Calculated properties

| compound | symmetry | theory | result |
|---|---|---|---|
| BaEu2VO5 | Immm, no. 71 | r2SCAN+U | magnetization M 1.67 μB/atom |
| Li3GaP2 | Ibam, no. 72 | r2SCAN meta-GGA | mh* (∥ c) 0.38 m₀; m*h,a 0.57 m₀; hole eff. mass (b direction) 1.1 m₀ |
| MgCrO4·5H2O | P-1, no. 2 | r2SCAN+rVV10 | average partial charge on magnesium by Bader partitioning 1.78 e; average partial charge on chromium by Bader partitioning 2.20 e; average partial charge on oxygen by Bader partitioning -1.15 e; average partial charge on hydrogen by Bader partitioning 0.63 e |
| BaSn2O3 | Imma, no. 74 | r2SCAN meta-GGA | hole eff. mass (b direction) 0.30 m₀; m*h,a 0.40 m₀; mh* (∥ c) 1.5 m₀ |